First-principles data

Compound & Space group & Method & Computed band gap [eV] \\
\hline
Al$_5$O$_6$(BO$_3$) & Cmc2$_1$, #36 & DFT-HSE06 & 6.8 \\